Calculated properties

## CH₃Cl/TiSi(210) (Si termination, lattice parameters b < c < a)
rev-vdW-DF2 results
shortest bond from adsorbate Cl to surface Ti: 2.56 Å
longest C-H bond length within the adsorbate: 1.10 Å
C-Cl bond length within the adsorbate: 1.82 Å

## HfCl₄/fluorinated rutile-TiO₂(110) (F_t 5.2 nm⁻², F_br 5.2 nm⁻²), 0.87 intact molecules per nm²
r2SCAN+rVV10 results
remark: the surface is metastable, as it has a lower form
shortest bond from adsorbate Cl to surface Ti: 2.48 Å
shortest bond from adsorbate Hf to surface F: 2.19 Å
largest change in Hf-Cl bond length on adsorption: 0.318 Å

## AlMe2Cl adsorbed on bare C54-TiSi2(001), coverage 0.64 per nm², intact
rev-vdW-DF2 results
remark: the thin slab distorts; the surface is metastable, as it has a lower form; at best metastable, as a reacted form is lower in r2SCAN+rVV10
shortest bond from adsorbate Cl to surface Ti: 2.52 Å